DFT results

Q: What does HISS give for a N-for-O substitution in m-HfO2 (on the O site with 3 Hf neighbours at a mean 2.08 Å, net spin 1 μB at charge 0 and 0 μB at charge -1, in a metastable form at charge -1) (remark: one charge is never the lowest (negative U); such values missed their lab check)?
A: The vertical transition energy for radiative electron capture, initial charge state 0 is 2.44 eV and the vertical electron photoionization energy of the defect in charge state -1 is 5.00 eV.